[DFT (PBEsol)] tetragonal Cs2AlH5 [#123]: formation energy = -0.3 eV per atom